HSE06 on r²SCAN geometries gives an O atom (neighbours Zn at 2.00 Å (which has 4 O), In at 2.04 Å (5 O), Ga at 2.04 Å (5 O), In at 2.33 Å (5 O); 2.92 Å from the defect) at an O vacancy (charge 0; the missing O was bonded to 2 In and 2 Zn; nearest metals Zn at 1.7 Å, In at 1.9 Å, In at 2.1 Å, Zn at 2.6 Å and Zn at 3.2 Å) in melt-quenched amorphous InGaZnO4 (quench rate 270 K/ps) (remark: such values missed their lab check; a learned potential made the glass) a NQCC C_Q for ¹⁷O of -2.98 MHz and an electric field gradient asymmetry parameter of 0.50.

RPBE//r²SCAN+rVV10 gives the reaction O-Si(nPr)Cl2* + H → O-Si(nPr)Cl* + HCl (ligand's removal by a hydrogen atom; following O-H* + Si(nPr)Cl3 → O-Si(nPr)Cl2* + HCl; the grafted Si is bonded to one O of the surface) on α-cristobalite SiO2(101) with 4.9 single silanols per nm² (1.63 nm² cell) (remark: not checked against measurements) an activation energy from the adsorbed state of 0.52 eV, a TS energy vs. separated reactants of 0.56 eV, a reverse barrier from the adsorbed products of 0.63 eV and a maximum uphill energy along the full pathway through desorption, from any state to any later one of 0.56 eV.